Cs2RbScF6 (space group #225)
functional: hybrid DFT (HSE06)
computed smallest direct gap: 8.82 eV
computed energy gap including spin-orbit interaction: 8.81 eV

Cd2GeP4 (space group #62)
functional: DFT (r2SCAN)
G: 28.3 GPa
Young's modulus E: 73.7 GPa
lateral contraction ratio ν: 0.30
ρ: 4.56 g/cm3
inverse volume compressibility: 60.8 GPa
A^U: 0.36

NaLiTcBr6 (space group #163)
functional: r²SCAN+rVV10
shortest Tc–Br bond length: 2.52 Å
shortest Li–Br bond length: 2.67 Å
shortest Na–Br bond length: 2.92 Å

La6OsCl10 (space group #2)
functional: r²SCAN+rVV10
G: 14.7 GPa
Young's modulus E: 37.3 GPa
lateral contraction ratio ν: 0.26
ρ: 4.59 g/cm3
inverse volume compressibility: 25.8 GPa
A^U: 0.82